Simulation summary

* TaSnPtS6 (tantalum tin platinum sulfide) in P3m1: rev-vdW-DF2 bulk elastic modulus 47 GPa
* GaBP2 in R3m: PBE+D3 bulk elastic modulus 107 GPa
* Ba2SnZrO6 (barium tin zirconium oxide) in P4/mmm: AM05 bulk elastic modulus 146 GPa
* L21 Ru2TiSn: MACE-MPA-0 (machine-learned potential) bulk elastic modulus 235 GPa
* InGaAlP3 in Imm2: DFT (PBE) bulk elastic modulus 72 GPa
* LiNa2SbI6 in P4/m: DFT (PBE) bulk elastic modulus 13 GPa
* Sc2PCl3 in P4/mmm: MACE-MPA-0 (machine-learned potential) bulk elastic modulus 55 GPa
* Ga3PAsSb in P3m1: PET-OMat-S (machine-learned potential) bulk elastic modulus 55 GPa
* Pt2Pd2GeSi3 in Pm: PET-OMat-S (machine-learned potential) bulk elastic modulus 150 GPa
* LaS (lanthanum sulfide) in Fm-3m, fixed LaSe cell: DFT (r2SCAN) bulk elastic modulus 48 GPa; vs experimental value: unstrained LaS (Fm-3m): bulk modulus 89 GPa
* ZnCd2 intermetallic in I4/mcm: PET-OMAD-S (machine-learned potential) bulk elastic modulus 64 GPa
* FePtPd6 intermetallic in P4/mmm: MACE-MPA-0 (machine-learned potential) bulk elastic modulus 176 GPa